With PET-MAD-S 1.6+D3(BJ) (machine-learned potential), we obtain for NaGaSTe (space group R3m) a bulk modulus of 29 GPa.